Calculated properties

Task: estimate the r²SCAN result for InScTl₂F₆ in R3̄.
Answer: in-plane (ab) electron effective mass 0.91 m_0 and m$_{e}$* along c 0.47 m_0

Q: What does r²SCAN give for intermetallic Ba$_{2}$Pd$_{2}$Al$_{3}$ in C2/m, no. 12?
A: The small-sphere absorption in water over the 400–700 nm range is 24 μm²/μm³ and the small-sphere absorption in water over the 700–1350 nm range is 7.4 μm²/μm³.

Q: What does r²SCAN give for intermetallic Rh$_{2}$TaGa in I4/mmm, no. 139?
A: The density of states at the Fermi energy is 0.28 per eV per atom.

Task: estimate the r2SCAN shifted to the HSE06 gap result for Ga$_{2}$Ba$_{4}$NaB$_{8}$O$_{18}$Br$_{3}$ in P4$_{2}$nm, no. 102.
Answer: refractive index for 589 nm light polarised normal to the c axis 1.74 and refractive index along the c axis at 589 nm 1.75

Q: What does r²SCAN give for intermetallic La$_{3}$Pd$_{3}$Ga$_{8}$ in Immm, no. 71?
A: The imaginary part of the interband dielectric function at 3 eV is 14 and the imaginary part of the interband dielectric function at 5 eV is 8.3.

Q: What does r²SCAN give for the tantalum hydride Ta$_{3}$H$_{2}$ in C2/m, no. 12?
A: The average interband ε₂ between 800 and 2500 nm is 28.

Task: estimate the r2SCAN+rVV10 result for PtRb$_{2}$As$_{2}$S$_{6}$ in P$\bar{3}$, no. 147.
Answer: effective mass of electrons 1.10 m_0

Q: What does r²SCAN give for intermetallic Zr$_{2}$VGa$_{2}$ in P4/mbm, no. 127?
A: The nearest-neighbour Ga–Ga distance is 2.49 Å, the distance between the nearest zirconium and gallium atoms is 2.72 Å and the distance between the nearest vanadium and gallium atoms is 2.75 Å.

Q: What does r2SCAN+U+rVV10 give for the magnesium manganese iodide Mg$_{2}$MnI$_{6}$ in P$\bar{3}$1m, no. 162?
A: The net magnetization is 0.00 Bohr magnetons per atom.

Q: What does r2SCAN+rVV10 give for Li3Pb2USe6 in C2/m?
A: The ΔH$_{f}$ is -1.15 eV atom⁻¹.

Task: estimate the r²SCAN result for the cobalt tin boride Co$_{3}$SnB in Pm$\bar{3}$m, no. 221.
Answer: Fermi-level DOS including spin-orbit effects 0.40 per eV per atom

Task: estimate the r2SCAN+rVV10 result for C5H11N2O5P in P-1.
Answer: energy above the ground-state hull 112 meV atom⁻¹, E$_{coh}$ per atom 4.57 eV atom⁻¹ and density 1.63 g/cm3

Q: What does r²SCAN give for the potassium sodium phosphide KNaP$_{3}$ in Fmmm, no. 69?
A: The mean atoms-in-molecules (AIM) basin volume for K is 21.3 Å3, the mean atoms-in-molecules (AIM) basin volume for Na is 10.4 Å3 and the mean atoms-in-molecules (AIM) basin volume for P is 30.4 Å3.

Task: estimate the r²SCAN result for the barium strontium ruthenium oxide BaSr$_{2}$RuO$_{5}$ in Immm, no. 71.
Answer: magnetic transition temperature from mean-field theory (MFT) 403 K, Curie–Weiss temperature 361 K and energy width of the spin-wave spectrum 239 meV

Task: estimate the r2SCAN+rVV10 result for the cesium strontium copper bromide Cs$_{3}$SrCu$_{2}$Br$_{9}$ in P$\bar{3}$m1, no. 164.
Answer: E(VB) − E(VB−1) in the spin channel of the valence-band maximum 0.00 eV

Q: What does r²SCAN give for the rubidium lanthanum iridium oxide RbLa$_{9}$Ir$_{4}$O$_{24}$ in I4/m, no. 87?
A: The elastic stiffness constant C$_{16}$ is -7.6 GPa.

Task: estimate the r2SCAN+rVV10 result for the silver lead zinc chloride AgPbZnCl$_{5}$ in C2/c, no. 15.
Answer: distance between the nearest zinc and chlorine atoms 2.24 Å, distance between the nearest silver and chlorine atoms 2.49 Å and distance between the nearest lead and chlorine atoms 2.83 Å

Task: estimate the r2SCAN+rVV10 result for C$_{27}$H$_{34}$N$_{6}$RuSi$_{3}$ in R3, no. 146.
Answer: energy above the ground-state hull 205 meV atom⁻¹, E$_{coh}$ per atom 4.85 eV atom⁻¹ and density 1.45 g/cm3

Task: estimate the r²SCAN result for the scandium iron silicide Sc$_{2}$Fe$_{3}$Si in R$\bar{3}$m, no. 166.
Answer: net magnetization 0.00 Bohr magnetons per atom

Q: What does r²SCAN give for intermetallic Sr$_{8}$PdPtAu$_{2}$ in P2/m, no. 10?
A: The ρλ along the worst axis is 49.2 ×10⁻¹⁶ Ω m².

Task: estimate the r²SCAN result for the strontium gold indium silicide SrAu$_{7}$In$_{2}$Si$_{2}$ in C2/m, no. 12.
Answer: ρλ along the worst axis 26.4 ×10⁻¹⁶ Ω m²

Q: What does r²SCAN give for Sr2Ru12P7 in P-6?
A: The L* is 77, the a* is 1, the b* (CIELAB color) is 2 and the C* is 3.

Task: estimate the r2SCAN+U result for the lanthanum uranium oxide LaUO$_{4}$ in R$\bar{3}$m, no. 166.
Answer: largest magnetic moment from the spin density integrated over an atomic sphere 0.87 μB

Task: estimate the r2SCAN+rVV10 result for the potassium lanthanum plutonium selenide K$_{2}$LaPuSe$_{4}$ in P2/m, no. 10.
Answer: electric field gradient (EFG) V$_{zz}$ at lanthanum nuclei 4.54 ×10²¹ V/m², EFG asymmetry parameter η at the La site 0.21, magnitude of C$_{Q}$(La) 22.6 MHz and highest La NQR frequency 4.82 MHz